First-principles data

We ran HSE on Li2Ga2Se3Te (P3m1) (on the lattice of In2Ga2Se3Te) and found that its calculated band gap Eg is 0.00 eV.
When ordered SnS1.5Se0.5 (P3m1) (biaxially strained by +1.5% in the (0001) plane) is calculated with LDA (VWN), the calculated band gap Eg is 0.47 eV.
When Au2AgPd (P-6m2) is calculated with DFT-LDA, the calculated band gap Eg is 0.00 eV.
When SnSi3C2Ge2 (Pm) (biaxially strained by +1.6% in the (010) plane) is calculated with rSCAN, the calculated band gap Eg is 0.00 eV.
We ran TASK on aluminum nitride (F-43m) and found that its calculated band gap Eg is 4.61 eV. As measured, AlN (F-43m) has a band gap of 5.34 eV (zinc blende, indirect).
We ran HSE06@PBE on zinc-blende AlAs (F-43m) (-4.5% biaxial strain in the (110) plane, other dimensions held) and found that its calculated band gap Eg is 1.52 eV. Experiment gives unstrained AlAs (F-43m) a band gap of 2.17 eV (298 K).
When NaInBr4 (P3m1) (-1% uniaxial deformation along [11-20]) is calculated with HSE, the calculated band gap Eg is 0.46 eV.
We ran GGA-PBEsol on CdTiSb2 (P3m1) and found that its calculated band gap Eg is 0.00 eV.
When GeSi2 (P-3m1) (+3.6% biaxial (0001) strain at constant perpendicular cell length) is calculated with GFN1-xTB (tight binding), the calculated band gap Eg is 0.51 eV.
We ran GGA-PBE on manganese diselenide (Pa-3) (biaxially strained by +3% in the (001) plane) (remark: not the ground state) and found that its calculated band gap Eg is 0.00 eV.
When Ba2TiPbO6 (Amm2) is calculated with GGA-PBEsol, the calculated band gap Eg is 0.69 eV.
We ran GGA-PBEsol on GaAl2As3 (I-4m2) (+2% uniaxial deformation along [001]) and found that its calculated band gap Eg is 1.17 eV.